Formula; Space group; observed; Method; Result
CaLuNi8B2; P6/mmm; -; r²SCAN; "shear modulus 79.4 GPa; Young's modulus 206 GPa"
tetragonal AgLuS₂; I4₁md; -; r²SCAN; magnetic moment 0.0 μB/atom
monoclinic ZnTl₂Br₄; P2₁; -; r2SCAN+rVV10; formation energy -1.0 eV/atom
CdNb2O6; C2/m; -; r2SCAN+rVV10; formation energy -2.6 eV/atom
trigonal strontium hydroxide; P3̄m1; Sr(OH)2 (Pnma): formation enthalpy -959 kJ/mol, or -1.988 eV/atom (298 K); r2SCAN+rVV10; formation energy -2.0 eV/atom
trigonal PdMn₂F₆; P3̄1m; -; r2SCAN+U; "density 4.65 g/cm³; energy above competing phases 43 meV/atom"
tetragonal MoK₂O₃F; I4mm; -; r²SCAN; magnetic moment 0.0 μB/atom
monoclinic RbNiSe₂H; P2₁/m; -; r²SCAN; "density 4.03 g/cm³; energy above competing phases 75 meV/atom; cohesive energy 3.13 eV/atom"